Calculated properties

- trigonal ordered CdS0.25Se0.75 in P3m1, no. 156, neutral sulfur vacancy (site 1 of 2), relative to the pure elements, supercell of 48 atoms: PBEsol energy of formation 2.80 eV
- LaCmCl6 in P-6: MS0 total magnetic moment per atom 0.88 μ_B/atom